Calculations on subsurface interstitial F under the Ru/Si-terminated CsCl-type RuSi(110) surface (energetically most favourable site up to 2.15 Å into the slab, at 1.4 F atoms per square nanometre) with rev-vdW-DF2 (remark: a host atom moved far off its site; metastable, as a structure with a displaced host atom lies lower) yield a vibrational wavenumber of F in the frozen host (lowest of its three modes) of 221 cm⁻¹, a middle of the three vibrational frequencies of F (host atoms fixed) of 294 cm⁻¹ and a vibrational wavenumber of F in the frozen host (highest of its three modes) of 628 cm⁻¹. Calculations on perovskite BaZrO3 with 1 Zn for Zr and 2 Ta for Zr in 8 formula units (lowest arrangement found, stress-free, space group P4/m, pseudocubic axes a ≤ b ≤ c, single domain at 0 K and fixed strain) with PBEsol (remark: not checked against measurements) yield an ε<sub>r</sub> along c between E = −1 and +1 MV/cm of 64.1, a P<sub>c</sub>(E<sub>c</sub> = 1 MV/cm) − P<sub>c</sub>(0) for a field along c of 5.58 μC/cm² and a stored energy density U under an electric field of 1 MV/cm along c of 2.73 J/cm³. With r2SCAN on HSE06 geometries, we obtain for the Al<sub>Zr</sub>–Y<sub>Hf</sub> center in ordered Hf<sub>0.5</sub>Zr<sub>0.5</sub>O<sub>2</sub> (space group Pc, monoclinic) (polar orthorhombic phase, Hf and Zr in alternate (001) planes, charge -1, spin 1/2, about C1 symmetry, nucleus: O with 2 Zr at 2.02 to 2.26 Å and 1 Hf at 2.14 Å, 2.59 Å from the atom with the most spin) (remark: this charge is never the stable one) a C<sub>Q</sub>(¹⁷O) of 1.64 MHz and a spin density integrated over the atom's Voronoi cell of 0.090 electrons. Calculations on the Al recoil in cubic AlAs (space group F-43m, cubic) (17.2 eV transferred to an atom coordinated to 4 As, single event, 144 atoms per cell, 0 K, initial momentum along [1 1 0.17], 28° off the direction to a bonded atom, Al lying 4.0 Å downrange at a lateral offset of 0.5 Å) with r2SCAN molecular dynamics yield a potential energy relative to the perfect crystal at 36.48 fs of 6.61 eV, a potential energy relative to the perfect crystal at 54.83 fs of 11.08 eV, a potential energy relative to the perfect crystal at 81.4 fs of 11.37 eV, a potential energy relative to the perfect crystal at 123.01 fs of 13.58 eV, a potential energy relative to the perfect crystal at 184.17 fs of 11.08 eV and a potential energy relative to the perfect crystal at 273.57 fs of 9.11 eV. Calculations on the MoSSe/MoSSe bilayer (AbA BcB, bottom layer S-Mo-Se, top layer Se-Mo-S, both read upward) (at 8 GPa vertical pressure, sites listed from the bottom up, capitals for anions) with r2SCAN+rVV10 (remark: not checked against measurements) yield an absolute Γ-point VBM position (referenced to the vacuum above) of -5.733 eV, a layer-projected weight of the valence band maximum (VBM) on layer 1 from the bottom of 44 %, a layer-projected weight of the valence band maximum (VBM) on layer 2 from the bottom of 56 %, a conduction band minimum at K relative to the top vacuum level of -4.753 eV, a layer-resolved CBM weight (layer 1, numbered bottom to top) of 100 % and a layer-resolved CBM weight (layer 2, numbered bottom to top) of 0.00 %. With LC-ωPBE-D3(BJ)/SMD//B3LYP-D4, we obtain for the cleavage of the Si–N bond of the silicon nitride cluster model Si(NH<sub>2</sub>)<sub>2</sub>(OH)-NHSiH<sub>3</sub> by H<sub>3</sub>PO<sub>4</sub> in aqueous solution (2 additional explicit H₂O, etchant at 1 mol L⁻¹, associative reaction path) (remark: this method missed its lab check) a Gibbs energy change ΔG for forming the prereaction complex from the separated reactants at 25 °C of -28.1 kJ/mol, a free energy of TS1 (Si–O formation with H transfer) relative to the isolated reactants at 25 °C of 0.9 kJ/mol, a Gibbs energy change from the separated reactants to the first intermediate (adduct) at 25 °C of -71.1 kJ/mol, a Gibbs energy at 25 °C of the second transition state, where the silicon–oxygen bond forms, referenced to infinitely separated reactants of -34.3 kJ/mol, a relative free energy at 25 °C of the adduct formed as the second intermediate, with the sum of the isolated reactants set to zero of -51.2 kJ/mol and a TS3 Gibbs energy vs. free reactants (2 H transfers, 25 °C) of -32.9 kJ/mol. With rev-vdW-DF2//r2SCAN+rVV10, we obtain for the etch step *SbH2 + *SbH → *Sb + SbH3(g) (SbH3 forming from SbH2 and a neighbouring SbH; once the site has reacted with 3 HCl) on bare GaSb(110) (1.58 nm² cell) (remark: not checked against measurements; other bonds change too; the initial surface may have a lower form; the path doesn't form the gaseous product) a ΔE‡_rev (adsorbed products → TS) of 0.31 eV. Calculations on gaseous 4-FC6H4NH2 (name: 4-fluoroaniline) with binary-encounter-Bethe (BEB) theory on G0W0 levels//ωB97X-D3(BJ) (remark: not checked against measurements) yield an energy of the electron-impact ionisation cross-section maximum of 79 eV. Calculations on an In atom (with a share of the trapped electrons; neighbours O at 2.07, 2.10, 2.11 and 2.54 Å; nearest metal Ga at 2.67 Å; 1.87 Å from the defect) at an O vacancy holding one H (charge -1; as H on metal; the missing O was bonded to 3 In and 1 Ga; nearest metals Ga at 1.7 Å, In at 1.9 Å, In at 2.4 Å, In at 2.5 Å and In at 3.6 Å) in non-crystalline In-Ga oxide of metal composition In:Ga = 3:1 with r2SCAN (remark: such values missed their lab check, which had only other elements; a learned potential made the glass; it may ionize in a larger cell; metals trap two of the electrons, and in HSE06 such forms are almost never as stable as charge +1) yield a nuclear quadrupole interaction constant C_Q(¹¹⁵In) of 285 MHz and an asymmetry parameter η of the electric field gradient tensor of 0.52. With optB88-vdW//rev-vdW-DF2, we obtain for the reaction Co(Me-amd)* + O* → Co* + CH3NC(CH3)(O)NCH3* on Co(0001) (Me-amd: N,N'-dimethylacetamidinate) (remark: the same calculation in rev-vdW-DF2 missed its lab check) a reaction barrier referenced to the separately adsorbed reactants of 1.76 eV. Calculations on (001)-oriented polar orthorhombic ZrO<sub>2</sub> (space group Pca2_1) between short-circuited (110)-oriented molybdenum electrodes (8 cation planes thick, bcc Mo strained to fit the film, abrupt single-domain model, polarization counted from cubic fluorite, with 1/2 O removed and 1/2 F added for each outermost cation at its top interface, at the top electrode) with LDA on r2SCAN+rVV10 geometries (remark: the same calculation in r2SCAN+rVV10 missed its lab check; includes any change in the interface's bonding) yield a change in electron Schottky barrier height on polarization reversal (P away from minus toward the electrode) of -0.19 eV. Calculations on a layer of atomic F on the Si-terminated tetragonal MoSi2(112) surface (9.7 F/nm²) with RPBE on rescaled rev-vdW-DF2 geometries (remark: the same calculation in rev-vdW-DF2 missed its lab check on pure metals) yield a mean adsorption energy per adsorbed F atom with respect to gaseous HF minus 0.5 H<sub>2</sub>, negative = exothermic of -0.93 eV. With DD-r2SCAN + one-dimensional multiphonon theory with HSE06 coupling, we obtain for the Vac<sub>O</sub> defect in hexagonal GeO<sub>2</sub> (spin-polarized, total moment 1 μB at charge state +1 and 0 μB at charge state 0, not the lowest-energy structure but a metastable one at charge state +1) (remark: one charge is never the lowest (negative U); such values missed their lab check badly, and real capture can be far faster) a direct non-radiative multiphonon capture cross-section for holes at 300 K, defect initially in charge state 0 of 7e-18 cm². With LDA, we obtain for wurtzite AlN with Mg on 8.33% of the cation sites and Si on 8.33% of the cation sites ((0001) film at -3% biaxial strain, one quasi-random Al40Mg4Si4N48 cell, uniform polarization reversal through the layered hexagonal structure) (remark: the same calculation in r2SCAN+rVV10 missed its lab check; real films switch at far lower fields) an intrinsic coercive field from max. dE/dP along the path, forward switching of 51.0 MV/cm and an intrinsic coercive field from max. dE/dP along the path, backward switching of 49.8 MV/cm. Calculations on the reaction SiH3* + H* → SiH4(g) (recombinative desorption) at an adatom and the nearest rest atom (N-SiH3 and In-H) on otherwise H-passivated InN(0001) slab with the 2×2 N-adatom structure (cell cross-section 1.30 nm² parallel to the surface) with HSE06-D3(BJ)//r2SCAN+rVV10 (remark: r2SCAN+rVV10 missed its lab check on barriers; the reference surface relaxed to a lower form) yield an activation energy of 2.95 eV and a ΔE‡_rev (adsorbed products) of -0.01 eV. With r2SCAN+rVV10, we obtain for polar orthorhombic (Pca21) Hf0.5Zr0.5O2 with Sn on 6.25% of the cation sites ((111) film at 0% biaxial strain, one quasi-random Hf15Zr15Sn2O64 cell, uniform polarization reversal with the polar and spacer layers swapping roles) (remark: another path to the same state is lower) an average volume per cation in the transition-state structure of 35.07 Å^3 and a calculated E<sub>g</sub> (at the transition state) of 4.68 eV.